DFT results

Cs₂ZnTiTe₄ (I-42m, No. 121) by DFT-PBEsol → ε(0) 10.2
Be₂CdHgSe₄ (I-4, No. 82) by PET-OMat-S+D3(BJ) (machine-learned potential) → lowest zone-center optical phonon frequency (negative if imaginary) 48.44 cm-1, directionally averaged lattice thermal conductivity κ_L at 300 K 3.070 W/(m·K), 300 K lattice thermal conductivity (LTC) transverse to the c axis 3.319 W/(m·K), lattice thermal conductivity in the c direction at 300 K 2.571 W/(m·K), mean phonon thermal conductivity κ_ph at 300 K, excluding phonon-isotope scattering 3.117 W/(m·K)
ScAgS₂ (P3m1, No. 156) by DFT-PBEsol → lowest zone-center optical phonon frequency (negative if imaginary) 60.42 cm-1, ⟨ε_∞⟩ 8.920, direction-averaged n(0) 2.987, birefringence Δn (n_e − n_o) 0.093
Sn₄S₆TeSe (Cm, No. 8) by r2SCAN+D3(BJ) → density of states within about 0.4 eV of the Fermi energy 0.071 states/eV per atom, largest normal-mode wavenumber at the simulation cell's Brillouin-zone center 324.3 cm-1, mixing enthalpy with respect to C2/m Sn₂S₃Se and C2/m Sn₂S₃Te 3.022 meV/atom